* film of ScGe (010) on BeO$_2$H$_2$ (011): r2SCAN+rVV10 shortest distance across 2.11 Å, interface dipole 0.83 eV
* P63/mmc Ru(10-10) on Aem2 Bi2TeO5(100): r2SCAN+rVV10 shortest distance across 2.03 Å, interface dipole 0.82 eV
* Fm-3m ScSe(100) on R-3c ZnCO3(10-14): r2SCAN+rVV10 shortest distance across 2.10 Å, interface dipole -0.55 eV
* film of MnIr (110) on KMgH$_3$ (110): r2SCAN+rVV10 shortest distance across 1.62 Å, interface dipole 1.48 eV
* film of CoSi (110) on tetragonal HfO$_2$ (100): r2SCAN+rVV10 shortest distance across 1.64 Å, interface dipole 2.27 eV
* film of TiAl$_3$ (112) on ZnSiO$_3$ (110): r2SCAN+rVV10 shortest distance across 1.89 Å, interface dipole -1.24 eV
* film of NiGe (001) on Cr$_2$O$_3$ (01$\bar{1}$2): r2SCAN+rVV10 shortest distance across 1.86 Å, interface dipole -0.16 eV
* film of RuO$_2$ (100) on cubic SrZrO$_3$ (100): r2SCAN+rVV10 shortest distance across 2.01 Å, interface dipole 1.62 eV
* film of ScPd$_3$ (100) on RuS$_2$ (100): r2SCAN+rVV10 shortest distance across 2.36 Å, interface dipole -0.40 eV
* film of HfH$_2$ (112) on InGaP$_2$ (100) [zincblende (110)]: r2SCAN+rVV10 shortest distance across 2.48 Å, interface dipole -1.66 eV
* film of MnAl (001) on NdScO$_3$ (100): r2SCAN+rVV10 shortest distance across 1.94 Å, interface dipole 2.25 eV
* film of CuAl$_2$ (101) on CdCN$_2$ (11$\bar{2}$0): r2SCAN+rVV10 shortest distance across 1.95 Å, interface dipole 1.32 eV
* Fm-3m Pd(110) on F-43m AlP(110): r2SCAN+rVV10 shortest distance across 2.25 Å, interface dipole -0.17 eV
* film of CaMg$_2$Sb$_2$ (0001) on MgAl$_2$O$_4$ (100): r2SCAN+rVV10 shortest distance across 1.92 Å
* P63/m Nb3Te4(10-10) on Pn-3m Cu2O(110): r2SCAN+rVV10 shortest distance across 2.04 Å
* R-3m Pt2Te3(0001) on Fd-3m Si(111): r2SCAN+rVV10 shortest distance across 2.73 Å